Calculated properties

NiHfAs2 (P4/nmm), (100) surface, 9.5 Å film by r²SCAN+rVV10 → calculated bandgap energy 0.00 eV
Pt2La3Ge4 (C2/m, monoclinic), (010) facet, 6.5 Å thick by HSE06 → calculated bandgap energy 0.00 eV
Ga5Co2La (Immm, orthorhombic) by HSE03 → calculated bandgap energy 0.00 eV
InZnCo4Mn2 (P4/mmm, tetragonal) by HSE03 → calculated bandgap energy 0.00 eV
ZnRhSc2 (Fm-3m, cubic), (110) facet, 6.9 Å thick by WC → calculated bandgap energy 0.00 eV
ScYN2 (I4_1/amd, tetragonal), (001) facet, 13.9 Å thick by HSE06 → calculated bandgap energy 1.03 eV
SiGe (P2_1, monoclinic) by HSE06 → calculated bandgap energy 1.05 eV; vs experiment: Si0.5Ge0.5 (alloy, amorphous): optical gap = 1.45 eV (film, hydrogenated a-Si,Ge:H, about 50 at.% Ge, glow discharge, Tauc plot)
Ni2PdPtFe2 (P4/mmm, tetragonal), (110) facet, 7.4 Å thick by r²SCAN+rVV10 → calculated bandgap energy 0.00 eV
NiRb2Sb2, (100) surface slab, with a thickness of about 7 Å, orientation given in the ordered crystal's own axes by HSE06 → calculated bandgap energy 1.24 eV
alpha″-Fe8N, (101) facet, 12.4 Å thick by GGA-PBEsol → calculated bandgap energy 0.00 eV
ScGeO (P4/nmm, tetragonal), (100) facet, 5.5 Å thick by mBEEF → calculated bandgap energy 0.00 eV
AlLiSi2O6 (C2/c, monoclinic) by HISS → calculated bandgap energy 8.71 eV